Simulation summary

r²SCAN predicts that the 237Np nuclear gamma resonance (NGR) spectrum of SrNpO3 [Imma] has an isomer shift against NpAl2 (Np) of -10 mm/s.
r²SCAN gives the 237Np Mössbauer spectrum of Na4Y3NpS8 [R-3m] an isomer shift against NpAl2 (Np) of 20 mm/s.
r²SCAN gives the 237Np Mössbauer spectrum of Cs2RbNpO5 [Immm] an isomer shift against NpAl2 (Np) of -81 mm/s, a quadrupole coupling (Np) of -88.17 mm/s, a field gradient Vzz (Np) of -45.1 ×10²¹ V/m² and a field gradient's asymmetry (Np) of 0.08.
r²SCAN gives the 237Np nuclear gamma resonance (NGR) spectrum of NaAgNpBr6 [P-31c] an isomer shift against NpAl2 (Np) of -1 mm/s.
r²SCAN predicts that the 237Np nuclear gamma resonance (NGR) spectrum of UNp2F11 [Ibam] has an isomer shift against NpAl2 (Np) of 15 mm/s.
r²SCAN+rVV10 gives the 237Np nuclear gamma resonance (NGR) spectrum of Cs2Cu2NpSe4 [C2/m] an isomer shift against NpAl2 (Np) of 4 mm/s.
r²SCAN+rVV10 gives the 237Np Mössbauer spectrum of RbRhNpSe3 [P21/m] an isomer shift against NpAl2 (Np) of 12 mm/s.
r²SCAN+rVV10 predicts that the 237Np Mössbauer spectrum of Na2InNpSe4 [P2/m] has an isomer shift against NpAl2 (Np) of 18 mm/s.
r²SCAN+rVV10 predicts that the 237Np nuclear gamma resonance (NGR) spectrum of neptunocene (C16H16Np) has an isomer shift against NpAl2 (Np) of 20 mm/s.
r²SCAN gives the 237Np nuclear gamma resonance (NGR) spectrum of Rb2NpF7 [C2/c] an isomer shift against NpAl2 (Np) of -36 mm/s.
r²SCAN gives the 237Np Mössbauer spectrum of CeNiNpO6 [P-31c] an isomer shift against NpAl2 (Np) of -61 mm/s.
r²SCAN+rVV10 gives the 237Np Mössbauer spectrum of Ba2ErNpS6 [P21/c] an isomer shift against NpAl2 (Np) of -22 mm/s.